AuCu (Pmmn) / DFT (r2SCAN) / lattice constant a 2.814 Å / lattice constant c 6.042 Å / density 14.73 g/cm³ / mean distance to the nearest neighbour 2.605 Å; vs experiment: AuCu (tetra-auricupride, P4/mmm): density 15.03 g/cm³
Al3Ga2P3Sb2 (Imm2) / DFT (r2SCAN) / lattice constant a 4.057 Å / lattice constant b 20.28 Å / lattice constant c 5.741 Å / density 3.915 g/cm³ / mean distance to the nearest neighbour 2.430 Å
Al3BN2P2 (P-4m2), at 8 GPa / DFT (r2SCAN) / lattice constant a 3.272 Å / lattice constant c 9.164 Å / density 3.076 g/cm³ / mean distance to the nearest neighbour 1.925 Å / shortest distance from N to its first shell of neighbours 1.899 Å / longest distance from N to its first shell of neighbours 1.913 Å
AuMg3Pt2 (P4/mmm) / DFT (r2SCAN) / lattice constant a 3.031 Å / lattice constant c 10.52 Å / density 11.34 g/cm³ / mean distance to the nearest neighbour 2.745 Å / mean distance from Mg to its 12 nearest neighbours 2.857 Å
Cu2HgGeSSe3 (Cm), at 2 GPa / DFT (r2SCAN) / lattice constant a 8.004 Å / lattice constant b 8.036 Å / lattice constant c 6.700 Å / density 6.396 g/cm³ / mean distance to the nearest neighbour 2.341 Å / mean distance from the Hg site to its 4 nearest neighbours 2.633 Å
C3Si2 (I-4m2) / DFT (r2SCAN) / lattice constant a 2.972 Å / lattice constant c 21.31 Å / density 3.252 g/cm³ / mean distance to the nearest neighbour 1.817 Å / shortest distance from Si to its first shell of neighbours 1.853 Å / longest distance from Si to its first shell of neighbours 1.858 Å
GeLa2Ru2Si (P4mm), at 2 GPa / DFT (r2SCAN) / lattice constant a 4.271 Å / lattice constant c 7.004 Å / density 7.548 g/cm³ / mean distance to the nearest neighbour 2.653 Å / shortest distance from Ge to its first shell of neighbours 2.504 Å / longest distance from Ge to its first shell of neighbours 2.504 Å
body-centered cubic Ta, +1.2% [111] uniaxial strain / DFT (r2SCAN) / lattice constant a 3.312 Å / density 16.55 g/cm³ / mean distance to the nearest neighbour 2.858 Å / shortest distance from Ta to its first shell of neighbours 2.858 Å / longest distance from Ta to its first shell of neighbours 2.898 Å / mean transverse strain -0.407 %; vs experiment: unstrained Ta (Im-3m): density 16.7 g/cm³; unstrained Ta (body-centered cubic, Im-3m): a = 3.303 Å (293 K)